DFT results

- Y4C7(100) slab [P21/c, no. 14], outermost layer C, subsurface C (out of YC), Y (out of YC), C, 2 Y, C, C (out of YC), Y (out of YC) and 2 C, from the bulk band edges: r²SCAN electron affinity 3.0 eV
- Ba4P2O [I4/mmm], (101) surface, ending in BaO over Ba, from the bulk band edges: HSE06 electron affinity 1.1 eV
- Cu4Ga3AlSe8 [P1], (10-1) surface, ending in Cu2GaAlSe4 over Cu2Ga2Se4, from the bulk band edges: HSE06 electron affinity 4.2 eV
- HgBeSe2 [I-42d], (101) surface, ending in half a plane of Se over Hg, from the bulk band edges: HSE06 electron affinity 4.7 eV
- anticotunnite Li2O(001) slab, outermost layer Li, subsurface O, from the bulk band edges: r²SCAN electron affinity -2.7 eV
- GaMoO4 [I41md], (110) surface, ending in half a plane of O over half a plane of O, GaMo, 2 O, 2 O and GaMo, from the bulk band edges: HSE06 electron affinity 5.2 eV
- BiAs3S6 [P21/m], (10-2) surface, ending in Bi over S, from the bulk band edges: HSE06 electron affinity 4.2 eV
- Ba2FeO3F(102) slab [P4/nmm, no. 129], outermost layer a half-occupied layer of O, subsurface Fe, a half-occupied layer of Ba, O, a half-occupied layer of O and F, from the bulk band edges: HSE06 electron affinity 0.7 eV
- CaIr2P2 [P3221], (0001) surface, ending in half a plane of Ir over P, from the bulk band edges: r²SCAN electron affinity 3.9 eV
- BiTiSbO6 [P-31c], (10-10) surface, ending in half a plane of Bi2O4 over TiSb, from the bulk band edges: HSE06 electron affinity 3.4 eV
- Ni2W(CN)8(211) slab [I4/mcm, no. 140], outermost layer C, subsurface N, C and C, from the bulk band edges: HSE06 electron affinity 3.7 eV
- GaV2O5(010) slab [P-1, no. 2], outermost layer 2 O, subsurface 2 O and GaVO2, from the bulk band edges: r²SCAN electron affinity 4.9 eV
- FeC6H2O4N2·2H2O(010) slab [P-1, no. 2], outermost layer H, subsurface O, H and O, from the bulk band edges: HSE06 electron affinity 4.2 eV
- beta-In2S3(110) slab, outermost layer a half-occupied layer of In, subsurface In3S6, from the bulk band edges: r²SCAN electron affinity 5.1 eV
- SrTa2V2O11(001) slab [Cm, no. 8], outermost layer a half-occupied layer of SrO2, subsurface V, from the bulk band edges: r²SCAN electron affinity 2.9 eV
- Ba7CaIr2O12(01-12) slab [R32, no. 155], outermost layer BaCa (out of Ba3Ca), subsurface O and O, from the bulk band edges: HSE06 (remark: The ionisation energy lies outside the usual range, so it may be wrong) electron affinity 0.3 eV
- orpiment (As2S3) [P21/c, no. 14], (010) surface plane, outermost layer S, subsurface S and As, from the bulk band edges: HSE06 electron affinity 3.6 eV
- Mg2HgSe3(101) slab [Cc, no. 9], outermost layer Mg2HgSe3, subsurface Mg2HgSe3, from the bulk band edges: r2SCAN+rVV10 electron affinity 4.4 eV
- Al2SbAs(110) slab [I-42d, no. 122], outermost layer Al, subsurface SbAs, from the bulk band edges: HSE06 electron affinity 3.6 eV
- CuAuGa2O4 [P-6m2], (10-10) surface, ending in AuO2 over 2 Ga, from the bulk band edges: HSE06 electron affinity 4.1 eV
- Cu2ZrF8(013) slab [I222, no. 23], outermost layer F, subsurface F and F, from the bulk band edges: HSE06 electron affinity 5.3 eV
- K2InCl5·H2O [Pnma], (210) surface, ending in H over KClO, from the bulk band edges: r²SCAN electron affinity 2.8 eV
- Cs3CdCl5 [I4/mcm], (110) surface, ending in Cs2Cl2 over CsCl2, from the bulk band edges: HSE06 electron affinity 1.9 eV
- TaRhSn(100) slab [F-43m, no. 216], outermost layer a half-occupied layer of Rh, subsurface TaSn, from the bulk band edges: HSE06 electron affinity 3.4 eV